Simulation summary

Nb2CeO6 in Pnma; r2SCAN+U; mean atomic volume: 13 A^3/atom
Li2CO3 in P3121; DD-r2SCANH; minimum direct energy gap less the fundamental gap with the dielectric-dependent hybrid DD-r²SCANH: 0.17 eV
CuYSi in P6_3/mmc; DFT (PBE); density: 5.34 g/cm3; decomposition energy (negative if stable): -58 meV per atom; cohesive energy: 4.78 eV per atom; DOS(EF): 0.42 per eV per atom
V3MgO6 in R3; r2SCAN+rVV10; maximum magnetic moment on an individual atom: 1.34 μB; volume magnetization μ0M: 0.60 T; absolute value of the spin polarization at EF: 100 %; energy gain of the FM state over the most stable alternative spin configuration: 19 meV per magnetic atom
NaMgFeF6 in Imma; r2SCAN+U; density: 2.67 g/cm3; decomposition energy (negative if stable): 50 meV per atom
Mo2ScKO8 in P-3m1; r2SCAN meta-GGA; theoretical direct gap Eg^dir: 4.11 eV
CoNiF6 in P2_1/c; r2SCAN+U; mean atomic volume: 12 A^3/atom
PbAu2SeS in P41; r2SCAN+rVV10; mean atomic volume: 25 A^3/atom
LaRhSn2 in Cmcm; DFT (PBE); modulus of rigidity (G): 31.3 GPa; Young's modulus: 83 GPa
Rb2FeO3 in P21/m; r2SCAN+U; mean atomic volume: 17 A^3/atom
CrLi2F4 in C2/m; r2SCAN+U; maximum magnetic moment on an individual atom: 2.84 μB; volume magnetization μ0M: 0.00 T; energy gain of the FM state over the most stable alternative spin configuration: -276 meV per magnetic atom
ZrScLiO4 in P2_1; r2SCAN meta-GGA; formation energy from the elements: -3.4 eV per atom
CuNaF4 in Cmc2_1; r2SCAN meta-GGA; mean atomic volume: 12 A^3/atom
YNi4P2 in P42/mnm; PBEsol+DMFT at 600 K with a fixed double counting; magnetic-ion character at the poorer band edge in DMFT, set to 0 if gapless or if a wide band determines the gap: 0.0 %
Bi2MnTi4Mg in I4/mcm; r2SCAN meta-GGA; maximum magnetic moment on an individual atom: 2.54 μB; volume magnetization μ0M: 0.00 T; absolute value of the spin polarization at EF: 0.0 %
ZnBe2N2 in R-3m; HSE06 hybrid DFT; net magnetic moment μ: 0.0 Bohr magnetons per atom